Calculated properties

When zinc-blende BeTe is calculated with r2SCAN, the formation energy from the elements is -0.5 eV per atom.

We ran PBEsol on BiNbO4 (I41/a) and found that its formation energy from the elements is -2.2 eV per atom.

We ran mBEEF on ScAlTa2O8 (Cmmm) (remark: doubtful: it includes the strain energy of another functional's geometry) and found that its formation energy from the elements is -3.2 eV per atom.

When SbInTe3 (P21/m) is calculated with vdW-DF-cx (remark: doubtful: it includes the strain energy of another functional's geometry), the formation energy from the elements is -0.2 eV per atom.

We ran r2SCAN on Ru4As6BiP (Cm) and found that its formation energy from the elements is -0.4 eV per atom.

We ran PBEsol on BaSn3O4 (P-62c) and found that its formation energy from the elements is -1.8 eV per atom.

When Fr2NaInF6 (Fm-3m) is calculated with r²SCAN+D4+SOC, the formation energy from the elements is -3.0 eV per atom.

When HfTiOS (R3m) is calculated with PBEsol, the formation energy from the elements is -1.9 eV per atom.

When LiSeS7 (Cm) is calculated with r²SCAN+D3(BJ), the formation energy from the elements is -0.2 eV per atom.

When In3Ga2Al2P7 (R3m) is calculated with HSE06, the formation energy from the elements is -0.5 eV per atom.

We ran r²SCAN+SOC on Hf2Zr3N4 (P-3m1) and found that its formation energy from the elements is -1.7 eV per atom.

We ran PBEsol on Ti6Nb3Ni2Pd (Cmmm) (remark: doubtful: it relaxed to a cell whose proportions differ from the given one's by over 8%) and found that its formation energy from the elements is -0.2 eV per atom.

When Zr4FePd (P4/mmm) is calculated with PBEsol, the formation energy from the elements is -0.3 eV per atom.

When YPdZn4 (R3m) is calculated with r²SCAN+SOC, the formation energy from the elements is -0.4 eV per atom.

When LiCo6P4 (P-6m2) is calculated with LDA, the formation energy from the elements is -0.8 eV per atom.

When SnGe2C (R3m) is calculated with r2SCAN, the formation energy from the elements is 0.5 eV per atom.

We ran rMS-RPBEl on HfIn6 (Fm-3m) and found that its formation energy from the elements is -0.1 eV per atom.

When Pb2Sn2Se2TeS (Cm) is calculated with MACE-MPA-0 (machine-learned potential), the formation energy from the elements is -0.5 eV per atom.

When Heusler HfPd2Sn (Fm-3m) is calculated with PET-OMat-S (machine-learned potential), the formation energy from the elements is -0.7 eV per atom.

We ran GAM on BaYAgSe3 (Cmcm) and found that its formation energy from the elements is -1.2 eV per atom.

When Co4Ni5 (I4/mmm) is calculated with MACE-MPA-0 (machine-learned potential), the formation energy from the elements is 0.0 eV per atom.

We ran r2SCAN on AgNaSn2F6 (R3) and found that its formation energy from the elements is -2.3 eV per atom.

When ScAgCuIn (F-43m) is calculated with r2SCAN, the formation energy from the elements is -0.3 eV per atom.

We ran PBEsol+D3(BJ) on K2GeAs2 (Ibam) and found that its formation energy from the elements is -0.4 eV per atom.

We ran SCAN on Al7P2As3Sb2 (R3m) (remark: doubtful: it includes the strain energy of another functional's geometry) and found that its formation energy from the elements is -0.5 eV per atom.

We ran r²SCAN+SOC on Mo2BGe (P63/mmc) and found that its formation energy from the elements is -0.2 eV per atom.

We ran rVV10 on Mg2LaPt2 (I4/mmm) and found that its formation energy from the elements is -0.9 eV per atom.

We ran optB86b-vdW on Sc4S3O4 (Amm2) (remark: doubtful: it includes the strain energy of another functional's geometry) and found that its formation energy from the elements is -3.0 eV per atom.

We ran r2SCAN on Lu3C (Immm) and found that its formation energy from the elements is -0.3 eV per atom.

We ran PBEsol on In4Al3P4As3 (R3m) and found that its formation energy from the elements is -0.3 eV per atom.

We ran r2SCAN on W2V3MoCr2 (I4mm) and found that its formation energy from the elements is 0.0 eV per atom.

We ran PBEsol+D3 on Li2Cd2PSb (R3m) (remark: doubtful: it includes the strain energy of another functional's geometry) and found that its formation energy from the elements is -0.4 eV per atom.